When a Mg–Sc defect pair (Mg(Si)–Sc(Si)) in 4H-SiC (4H polytype, charge +1, spin 2, on the hexagonal site of Si and the quasi-cubic site of Si, about Cs symmetry) is calculated with r2SCAN on HSE06 geometries (remark: the ground state is unsure), the net spin on all the C atoms is 3.62 electrons, the net spin on all the Mg atoms is 0.15 electrons, the net spin on all the Sc atoms is 0.14 electrons and the net spin on all the Si atoms is 0.10 electrons. When a C–Li defect pair (C(O)–Liᵢ) in monoclinic HfO₂ [No. 14] (charge 0, spin 1/2, on the O site with 4 Hf at a mean 2.20 Å, about C1 symmetry) is calculated with DD-PBE0 on HSE06 geometries, the net spin on all the C atoms is 0.69 electrons, the net spin on all the Hf atoms is 0.12 electrons, the net spin on all the Li atoms is 0.00 electrons and the net spin on all the O atoms is 0.19 electrons. When a Ni substitutional in C [No. 227] (charge 0, spin 1, about C3v symmetry) is calculated with hybrid DFT (HSE06), the net spin on all the C atoms is 1.18 electrons and the net spin on all the Ni atoms is 0.82 electrons.